{"compound": "aqueous cleavage of the Si-Si bond of SiH3-SiH3 (a cluster model of silicon) by F⁻ with NH4⁺", "system": "reactants plus 3 explicit H2O, preformed etchant complex conc. 1 M, associative mechanism", "method": "LC-ωPBE-D3(BJ)/SMD//B3LYP-D4", "remark": "this method missed its lab check; the change with temperature is unreliable; rough, as its top isn't a saddle", "log10 of the pseudo-first-order Eyring rate constant per bond in s⁻¹ at 80 °C and 1 mol/L preassociated etchant": -5.1}
{"compound": "a-HfO2 (6.7 OH/nm²)", "system": "reaction O-H* + Hf(MeCp)2Me2 → O-Hf(MeCp)Me2* + MeCpH (Hf(MeCp)2Me2 = dimethylbis(methylcyclopentadienyl)hafnium) at a full inhibitor layer of aniline (bound by aniline + OH* → C6H6N* + H2O; 4.2 per nm²), less one molecule per cell,, in-plane cell area 1.19 nm²", "method": "r²SCAN+rVV10", "remark": "not checked against measurements; a surface atom is drawn up, over an unknown barrier; one patch of a glass that a learned potential made", "energy of the adsorbed products relative to the separated reactants [eV]": 1.77, "overall reaction energy, separated reactants to separated products [eV]": 0.96}
{"compound": "2×2 adatom structure of clean Ge(111)", "system": "reaction SiH3CH3(g) → SiH2CH3* + H* (dissociative adsorption; SiH2CH3 goes to the Ge rest atom and H to the Ge adatom) at an adatom and the nearest rest atom (bare Ge and bare Ge), in-plane supercell area 1.66 nm²", "method": "transition-state theory on r²SCAN+rVV10", "remark": "this method missed its lab check on barriers; a lower path may exist", "base-10 logarithm of the per-site rate (s⁻¹, per free site) of barrier crossing from the gas at 1 Torr and 300 °C": -2.9, "base-10 logarithm of the per-site rate (s⁻¹, per free site) of barrier crossing from the gas at 1 Torr and 400 °C": -2.2, "base-10 logarithm of the per-site rate (s⁻¹, per free site) of barrier crossing from the gas at 1 Torr and 500 °C": -1.7, "log10 of the rate constant in s⁻¹ from the adsorbed state at 300 °C": 4.9, "log10 of the rate constant in s⁻¹ from the adsorbed state at 400 °C": 5.8, "log10 of the rate constant in s⁻¹ from the adsorbed state at 500 °C": 6.4}
{"compound": "LaAuIn", "space_group": "P-62m", "system": "r²SCAN geometry", "method": "r2SCAN", "product of bulk resistivity and electron mean free path for current along a, with constant mean free path [×10⁻¹⁶ Ω m²]": 43.1, "(ρ₀λ)_c, constant mean free path [×10⁻¹⁶ Ω m²]": 16.1, "resistivity-mean free path product ρλ in the constant-λ approximation (from the orientationally averaged conductivity) [×10⁻¹⁶ Ω m²]": 27.6}
{"compound": "amorphous In-Ga-Zn oxide (In:Ga:Zn = 5:1:3)", "system": "O atom (bonded to 1 In, 1 Ga and 1 Zn; to 1 In, 1 Ga and 2 Zn without the defect; 2.49 Å from the defect) at interstitial H (charge +1; as a hydroxyl; nearest metals Ga at 2.4 Å, Zn at 2.5 Å, Zn at 2.6 Å, Zn at 3.1 Å and Ga at 3.2 Å)", "method": "r2SCAN", "remark": "not checked against measurements; a learned potential made the glass; includes a lasting rearrangement of the glass; without the cell's charged background, about 0.2 eV higher per unit of positive charge; with the core hole its sign may differ", "ΔEB(O 1s, initial state) with respect to the pristine-film O average [eV]": 0.30, "ΔEB(O 1s, initial state) with respect to the same site in the defect-free cell [eV]": -0.11}
{"compound": "V2AlC", "space_group": "P63/mmc", "system": "interstitial H diffusion, in the (001) plane, along the overall fastest direction, excluding tunneling", "method": "r²SCAN+rVV10 + harmonic transition-state theory on rescaled r²SCAN geometries and vibrations", "remark": "not checked against measurements", "log₁₀[D(100 °C)/(m² s⁻¹)]": -12.8, "log₁₀[D(400 °C)/(m² s⁻¹)]": -9.9, "log₁₀[D(800 °C)/(m² s⁻¹)]": -8.6, "effective activation energy of diffusivity, −kB d(ln D)/d(1/T), at 400 °C [eV]": 0.48, "base-10 logarithm of the Arrhenius prefactor for diffusion in m²/s at 400 °C": -6.3}
{"compound": "amorphous HfSiO4", "system": "reaction Hf-O + NH3 → Hf-NH2 + H-O of one molecule with one Hf-O bond, at one 1.93 Å bond picked for a low transition state, with the attacked Hf bonded to 6 O, and the leaving O to 2 Hf at an angle of 144° to the bond", "method": "transition-state theory on r²SCAN+rVV10", "remark": "not checked against measurements; a learned potential made the glass; other bonds change too; includes the molecule's move from another atom, where it may react more easily; the attacked bond doesn't fully break; no tunnelling or back reaction", "log10(A/s⁻¹) at 25 °C (ZPE term included in A)": 15.0, "log10(A/s⁻¹) at 400 °C (ZPE term included in A)": 13.8, "log10(A/s⁻¹) at 900 °C (ZPE term included in A)": 13.5}
{"compound": "clean NiAl(110) surface", "system": "C atom (in CH3; bonded to 3 H, and to Al and 2 Ni of the surface) of reacted InMe3 (split into C2H6In (on Al and Ni) and CH3 (on Al and Ni)), surface concentration Γ = 1.08 nm⁻²", "method": "PBEsol ΔSCF on r²SCAN+rVV10 geometries", "remark": "not checked against measurements; other products may be lower", "shift in carbon 1s binding energy from that of carbon bonded to 3 H and In in trimethylindium vapour, on adding the work function of the surface without the adsorbate [eV]": -0.50}